Relaxed structures from a DFT study of atomic O adsorbed on Rh(111) precovered with 1.3 hfac per nm²

They can include metastable forms and reference structures, such as a clean host or a free molecule. Learned potentials proposed many of the starting structures, and made any amorphous part.

A slab (C10F12H2O5Rh100), relaxed in rev-vdW-DF2 with the first 50 atoms held:
129
Lattice="13.4753 0 0 -6.7377 11.67 0 0 0 25" pbc="T T F"
Rh 0 1.556 6
Rh 2.695 1.556 6
Rh 5.39 1.556 6
Rh 8.085 1.556 6
Rh 10.78 1.556 6
Rh -1.347 3.89 6
Rh 1.348 3.89 6
Rh 4.043 3.89 6
Rh 6.738 3.89 6
Rh 9.433 3.89 6
Rh -2.695 6.224 6
Rh 0 6.224 6
Rh 2.695 6.224 6
Rh 5.39 6.224 6
Rh 8.085 6.224 6
Rh -4.043 8.558 6
Rh -1.347 8.558 6
Rh 1.348 8.558 6
Rh 4.043 8.558 6
Rh 6.738 8.558 6
Rh -5.39 10.892 6
Rh -2.695 10.892 6
Rh 0 10.892 6
Rh 2.695 10.892 6
Rh 5.39 10.892 6
Rh 1.348 0.778 8.2
Rh 4.043 0.778 8.2
Rh 6.738 0.778 8.2
Rh 9.433 0.778 8.2
Rh 12.128 0.778 8.2
Rh 0 3.112 8.2
Rh 2.695 3.112 8.2
Rh 5.39 3.112 8.2
Rh 8.085 3.112 8.2
Rh 10.78 3.112 8.2
Rh -1.347 5.446 8.2
Rh 1.348 5.446 8.2
Rh 4.043 5.446 8.2
Rh 6.738 5.446 8.2
Rh 9.433 5.446 8.2
Rh -2.695 7.78 8.2
Rh 0 7.78 8.2
Rh 2.695 7.78 8.2
Rh 5.39 7.78 8.2
Rh 8.085 7.78 8.2
Rh -4.043 10.114 8.2
Rh -1.347 10.114 8.2
Rh 1.348 10.114 8.2
Rh 4.043 10.114 8.2
Rh 6.738 10.114 8.2
Rh 2.691 0.004 10.346
Rh 5.391 0.002 10.343
Rh 4.039 2.342 10.35
Rh 10.773 4.662 10.345
Rh 9.429 6.995 10.35
Rh 2.707 9.331 10.331
Rh 8.081 9.335 10.347
Rh -0.004 0.006 10.367
Rh 1.319 2.322 10.39
Rh 9.434 2.325 10.354
Rh 12.128 2.324 10.361
Rh 6.743 2.352 10.387
Rh 8.092 4.641 10.409
Rh -0.017 4.657 10.386
Rh 2.691 4.668 10.352
Rh 5.4 4.674 10.372
Rh -1.351 7.004 10.355
Rh 1.361 7.008 10.362
Rh 4.067 6.992 10.412
Rh 6.737 6.996 10.359
Rh -2.724 9.322 10.396
Rh 0.004 9.335 10.364
Rh 5.397 9.335 10.419
Rh 4.06 11.65 10.381
Rh 1.358 11.664 10.364
Rh 8.068 1.531 12.524
Rh 2.709 1.575 12.517
Rh 5.371 1.551 12.52
Rh 1.34 3.906 12.522
Rh 4.02 3.879 12.515
Rh -1.345 3.977 12.543
Rh 2.686 6.191 12.525
Rh 8.128 6.217 12.543
Rh -2.674 6.272 12.509
Rh 0.023 6.258 12.529
Rh -1.346 8.57 12.528
Rh 6.742 8.622 12.537
Rh -5.349 10.942 12.501
Rh -2.688 10.915 12.515
Rh -0.04 10.914 12.515
Rh 10.742 1.54 12.552
Rh 6.752 3.88 12.585
Rh 9.471 3.902 12.584
Rh 1.303 8.547 12.611
Rh 4.06 8.542 12.592
Rh -4.063 8.579 12.596
Rh 2.673 10.93 12.604
Rh 5.411 10.93 12.57
Rh 5.408 6.234 12.745
Rh -0.01 1.592 12.758
O 2.693 9.333 13.787
O 10.89 3.624 14.242
O 7.992 8.286 14.237
C 11.087 2.261 14.468
C 7.79 6.923 14.465
O 6.42 4.18 14.564
O 5.732 11.194 14.557
C -0.933 1.971 14.681
C 6.333 6.628 14.668
C -0.359 0.658 14.764
C 5.768 5.311 14.76
H -0.382 2.777 15.181
H 5.773 7.435 15.159
F 8.852 2.161 15.337
F 3.811 4.047 15.322
F -3.442 6.752 15.312
F -5.115 11.091 15.285
C 10.134 1.785 15.58
C 8.732 6.456 15.589
F 10.147 0.45 15.744
C 0.871 0.485 15.668
F 1.675 1.575 15.685
C 4.542 5.139 15.673
F 3.714 6.21 15.66
F 8.653 5.138 15.827
F 8.42 7.104 16.741
F 10.496 2.348 16.761
F 0.467 0.255 16.936
F 4.952 4.953 16.945

A slab (C10F12H2O5Rh100), relaxed in rev-vdW-DF2 with the first 50 atoms held:
129
Lattice="13.4753 0 0 -6.7377 11.67 0 0 0 25" pbc="T T F"
Rh 0 1.556 6
Rh 2.695 1.556 6
Rh 5.39 1.556 6
Rh 8.085 1.556 6
Rh 10.78 1.556 6
Rh -1.347 3.89 6
Rh 1.348 3.89 6
Rh 4.043 3.89 6
Rh 6.738 3.89 6
Rh 9.433 3.89 6
Rh -2.695 6.224 6
Rh 0 6.224 6
Rh 2.695 6.224 6
Rh 5.39 6.224 6
Rh 8.085 6.224 6
Rh -4.043 8.558 6
Rh -1.347 8.558 6
Rh 1.348 8.558 6
Rh 4.043 8.558 6
Rh 6.738 8.558 6
Rh -5.39 10.892 6
Rh -2.695 10.892 6
Rh 0 10.892 6
Rh 2.695 10.892 6
Rh 5.39 10.892 6
Rh 1.348 0.778 8.2
Rh 4.043 0.778 8.2
Rh 6.738 0.778 8.2
Rh 9.433 0.778 8.2
Rh 12.128 0.778 8.2
Rh 0 3.112 8.2
Rh 2.695 3.112 8.2
Rh 5.39 3.112 8.2
Rh 8.085 3.112 8.2
Rh 10.78 3.112 8.2
Rh -1.347 5.446 8.2
Rh 1.348 5.446 8.2
Rh 4.043 5.446 8.2
Rh 6.738 5.446 8.2
Rh 9.433 5.446 8.2
Rh -2.695 7.78 8.2
Rh 0 7.78 8.2
Rh 2.695 7.78 8.2
Rh 5.39 7.78 8.2
Rh 8.085 7.78 8.2
Rh -4.043 10.114 8.2
Rh -1.347 10.114 8.2
Rh 1.348 10.114 8.2
Rh 4.043 10.114 8.2
Rh 6.738 10.114 8.2
Rh 1.349 2.33 10.344
Rh -0.006 4.669 10.349
Rh 2.698 4.672 10.345
Rh 5.393 4.673 10.349
Rh -2.703 9.33 10.345
Rh 5.384 0.005 10.352
Rh 8.091 0.001 10.351
Rh -1.334 2.318 10.386
Rh 4.012 2.336 10.41
Rh 6.735 2.34 10.355
Rh 9.441 2.343 10.383
Rh 8.083 4.676 10.372
Rh 10.761 4.657 10.365
Rh -1.349 6.997 10.351
Rh 1.357 7.001 10.37
Rh 4.055 7.009 10.353
Rh 6.752 6.994 10.441
Rh 9.426 6.994 10.364
Rh -0.029 9.319 10.395
Rh 2.696 9.337 10.356
Rh 5.402 9.334 10.379
Rh 8.075 9.304 10.402
Rh -4.047 11.667 10.356
Rh 4.067 11.654 10.39
Rh 6.739 11.657 10.36
Rh 8.074 1.536 12.52
Rh 5.377 1.574 12.52
Rh 10.785 1.553 12.519
Rh -1.349 3.911 12.515
Rh 1.31 3.921 12.505
Rh 6.746 3.853 12.517
Rh -2.651 6.207 12.544
Rh 0.032 6.231 12.512
Rh -4.02 8.632 12.537
Rh 1.338 8.558 12.517
Rh 4.005 8.61 12.521
Rh -2.662 10.937 12.51
Rh 0.01 10.914 12.526
Rh 2.675 10.906 12.526
Rh -0.005 1.633 12.55
Rh 2.67 1.596 12.595
Rh 4.033 3.889 12.609
Rh 9.443 3.88 12.581
Rh 5.383 6.231 12.595
Rh 2.677 6.253 12.607
Rh -1.366 8.576 12.603
Rh 6.736 8.558 12.574
Rh -5.363 10.901 12.551
Rh 8.099 6.212 12.736
Rh 5.402 10.913 12.768
O 4.023 5.457 13.836
O 1.237 1.305 14.246
O -2.788 8.279 14.245
C -2.995 6.917 14.463
C -5.692 11.61 14.476
O 9.14 4.171 14.564
O 6.455 8.865 14.564
C 9.025 6.617 14.661
C 6.329 11.307 14.684
C 8.477 5.296 14.765
C 5.778 9.984 14.762
H 8.446 7.423 15.131
H 12.504 0.434 15.186
F 6.503 4.037 15.261
F 3.831 8.692 15.283
F -3.447 11.447 15.32
F -0.778 6.876 15.379
C -2.046 6.43 15.575
C -4.746 11.164 15.605
F -1.993 5.088 15.677
C 7.26 5.092 15.682
C 4.559 9.774 15.672
F 3.726 10.841 15.704
F 6.463 6.171 15.76
F -4.83 9.848 15.873
F 1.684 0.161 16.745
F -2.458 6.916 16.773
F 7.69 4.797 16.928
F 4.975 9.541 16.935

A slab (C10F12H2O5Rh100), relaxed in rev-vdW-DF2 with the first 50 atoms held:
129
Lattice="13.4753 0 0 -6.7377 11.67 0 0 0 25" pbc="T T F"
Rh 0 1.556 6
Rh 2.695 1.556 6
Rh 5.39 1.556 6
Rh 8.085 1.556 6
Rh 10.78 1.556 6
Rh -1.347 3.89 6
Rh 1.348 3.89 6
Rh 4.043 3.89 6
Rh 6.738 3.89 6
Rh 9.433 3.89 6
Rh -2.695 6.224 6
Rh 0 6.224 6
Rh 2.695 6.224 6
Rh 5.39 6.224 6
Rh 8.085 6.224 6
Rh -4.043 8.558 6
Rh -1.347 8.558 6
Rh 1.348 8.558 6
Rh 4.043 8.558 6
Rh 6.738 8.558 6
Rh -5.39 10.892 6
Rh -2.695 10.892 6
Rh 0 10.892 6
Rh 2.695 10.892 6
Rh 5.39 10.892 6
Rh 1.348 0.778 8.2
Rh 4.043 0.778 8.2
Rh 6.738 0.778 8.2
Rh 9.433 0.778 8.2
Rh 12.128 0.778 8.2
Rh 0 3.112 8.2
Rh 2.695 3.112 8.2
Rh 5.39 3.112 8.2
Rh 8.085 3.112 8.2
Rh 10.78 3.112 8.2
Rh -1.347 5.446 8.2
Rh 1.348 5.446 8.2
Rh 4.043 5.446 8.2
Rh 6.738 5.446 8.2
Rh 9.433 5.446 8.2
Rh -2.695 7.78 8.2
Rh 0 7.78 8.2
Rh 2.695 7.78 8.2
Rh 5.39 7.78 8.2
Rh 8.085 7.78 8.2
Rh -4.043 10.114 8.2
Rh -1.347 10.114 8.2
Rh 1.348 10.114 8.2
Rh 4.043 10.114 8.2
Rh 6.738 10.114 8.2
Rh 5.384 -0.001 10.345
Rh -1.349 2.342 10.348
Rh 6.738 2.334 10.348
Rh 2.696 9.338 10.327
Rh 0 0.022 10.38
Rh 2.69 0.029 10.39
Rh 8.086 0.021 10.407
Rh 1.356 2.337 10.356
Rh 4.036 2.333 10.368
Rh 9.437 2.339 10.351
Rh -2.668 4.674 10.409
Rh 0.007 4.672 10.356
Rh 2.72 4.657 10.363
Rh 5.402 4.655 10.411
Rh 8.093 4.67 10.359
Rh -1.359 6.99 10.385
Rh 1.354 7.001 10.363
Rh 4.05 6.999 10.369
Rh 6.763 6.985 10.39
Rh 9.433 6.991 10.372
Rh -5.391 9.339 10.357
Rh -2.702 9.333 10.355
Rh 0.007 9.334 10.358
Rh 5.388 9.33 10.363
Rh 4.035 11.666 10.364
Rh -0.065 1.521 12.539
Rh 5.361 1.508 12.498
Rh 10.746 1.507 12.514
Rh 6.685 3.849 12.536
Rh 1.343 3.928 12.543
Rh 9.456 3.865 12.546
Rh 2.687 6.2 12.518
Rh 5.387 6.243 12.527
Rh 0.012 6.256 12.524
Rh -4.054 8.58 12.516
Rh -1.343 8.572 12.525
Rh 6.718 8.559 12.53
Rh -5.404 10.884 12.522
Rh -2.713 10.87 12.518
Rh -0.049 10.891 12.513
Rh 5.409 10.88 12.516
Rh 8.062 1.562 12.598
Rh -1.338 3.855 12.586
Rh 4.027 3.896 12.583
Rh -2.686 6.215 12.585
Rh 1.308 8.54 12.607
Rh 4.071 8.538 12.61
Rh 2.675 10.922 12.608
Rh 2.667 1.558 12.746
Rh 8.084 6.208 12.752
O 2.688 9.332 13.794
O -0.386 2.766 14.242
O 7.594 2.948 14.239
C 0.894 3.278 14.459
C 8.674 3.802 14.469
O 3.964 3.446 14.565
O -3.107 6.355 14.565
C 1.875 2.165 14.671
C 8.202 5.21 14.672
C 3.298 2.322 14.761
C 9.061 6.358 14.759
H 1.452 1.283 15.168
H 7.225 5.29 15.165
F 5.354 1.212 15.284
F 9.922 1.936 15.326
F -0.148 5.258 15.328
F -4.305 8.689 15.307
C 9.549 3.218 15.593
C 0.837 4.353 15.561
F 3.509 0.099 15.681
C 4.057 1.337 15.666
F 1.994 5.031 15.692
C 8.606 7.506 15.674
F 7.263 7.678 15.685
F 10.662 3.933 15.816
F 8.839 3.187 16.75
F 0.566 3.77 16.756
F 4.056 1.802 16.934
F 8.997 7.254 16.941

A slab (C10F12H2O5Rh100), relaxed in rev-vdW-DF2 with the first 50 atoms held:
129
Lattice="13.4753 0 0 -6.7377 11.67 0 0 0 25" pbc="T T F"
Rh 0 1.556 6
Rh 2.695 1.556 6
Rh 5.39 1.556 6
Rh 8.085 1.556 6
Rh 10.78 1.556 6
Rh -1.347 3.89 6
Rh 1.348 3.89 6
Rh 4.043 3.89 6
Rh 6.738 3.89 6
Rh 9.433 3.89 6
Rh -2.695 6.224 6
Rh 0 6.224 6
Rh 2.695 6.224 6
Rh 5.39 6.224 6
Rh 8.085 6.224 6
Rh -4.043 8.558 6
Rh -1.347 8.558 6
Rh 1.348 8.558 6
Rh 4.043 8.558 6
Rh 6.738 8.558 6
Rh -5.39 10.892 6
Rh -2.695 10.892 6
Rh 0 10.892 6
Rh 2.695 10.892 6
Rh 5.39 10.892 6
Rh 1.348 0.778 8.2
Rh 4.043 0.778 8.2
Rh 6.738 0.778 8.2
Rh 9.433 0.778 8.2
Rh 12.128 0.778 8.2
Rh 0 3.112 8.2
Rh 2.695 3.112 8.2
Rh 5.39 3.112 8.2
Rh 8.085 3.112 8.2
Rh 10.78 3.112 8.2
Rh -1.347 5.446 8.2
Rh 1.348 5.446 8.2
Rh 4.043 5.446 8.2
Rh 6.738 5.446 8.2
Rh 9.433 5.446 8.2
Rh -2.695 7.78 8.2
Rh 0 7.78 8.2
Rh 2.695 7.78 8.2
Rh 5.39 7.78 8.2
Rh 8.085 7.78 8.2
Rh -4.043 10.114 8.2
Rh -1.347 10.114 8.2
Rh 1.348 10.114 8.2
Rh 4.043 10.114 8.2
Rh 6.738 10.114 8.2
Rh 8.088 0.005 10.349
Rh 0.002 4.667 10.347
Rh 4.044 7 10.348
Rh -2.7 9.331 10.348
Rh -0.006 0.027 10.368
Rh 2.694 0.004 10.363
Rh 10.769 0.011 10.375
Rh -1.342 2.347 10.413
Rh 1.354 2.327 10.368
Rh 4.021 2.315 10.394
Rh 6.734 2.327 10.358
Rh 9.433 2.365 10.393
Rh 2.696 4.665 10.351
Rh 5.395 4.659 10.351
Rh 8.097 4.672 10.37
Rh 10.774 4.671 10.358
Rh -1.354 7.001 10.35
Rh 1.321 6.999 10.411
Rh 6.755 6.995 10.382
Rh 9.414 7.022 10.408
Rh -5.392 9.343 10.351
Rh -0.001 9.332 10.353
Rh 2.691 9.333 10.35
Rh 5.395 9.341 10.354
Rh -1.356 11.657 10.396
Rh 5.414 1.534 12.519
Rh 10.757 1.535 12.526
Rh 8.092 1.598 12.534
Rh -1.288 3.872 12.532
Rh 1.404 3.897 12.502
Rh 4.064 3.899 12.525
Rh 6.714 3.874 12.514
Rh 2.719 6.239 12.517
Rh 5.378 6.21 12.518
Rh -2.685 6.252 12.545
Rh -1.339 8.533 12.507
Rh 4.087 8.53 12.516
Rh 6.719 8.55 12.516
Rh -5.435 10.866 12.546
Rh -2.614 10.85 12.542
Rh 5.37 10.874 12.522
Rh 0.003 1.539 12.58
Rh 0.01 6.208 12.591
Rh 8.086 6.237 12.586
Rh 1.363 8.523 12.619
Rh -4.027 8.595 12.586
Rh 0.017 10.91 12.611
Rh 2.723 10.893 12.613
Rh 2.708 1.534 12.746
Rh 9.453 3.897 12.754
O 1.359 10.108 13.833
O -0.964 5.109 14.239
O -3.566 9.953 14.246
C -2.243 5.616 14.469
C -4.645 10.81 14.462
O 0.422 1.723 14.559
O 8.173 5.8 14.567
C 2.571 0.545 14.668
C 10.25 4.502 14.676
C 1.728 1.703 14.757
C 8.827 4.67 14.763
H 3.547 0.616 15.164
H 10.671 3.617 15.17
F 6.752 3.605 15.321
F 1.669 4.038 15.283
F -1.264 7.646 15.303
F 7.635 8.925 15.343
C -2.175 6.673 15.586
C -5.547 10.231 15.568
F 8.577 2.445 15.67
C 2.204 2.849 15.664
F 3.551 2.99 15.68
C 8.062 3.697 15.676
F 6.764 10.897 15.697
F -3.354 7.268 15.819
F -1.772 6.085 16.742
F -4.905 10.294 16.762
F 1.801 2.617 16.931
F 8.1 4.15 16.947
